Simulation summary

crystal; symmetry; method; calculated widest gap in the density of states around E_F [eV]; calculated gap between the highest occupied and lowest unoccupied levels [eV]
O8SiSn6; F-43m, #216; DD-r2SCANH; 2.810; 2.810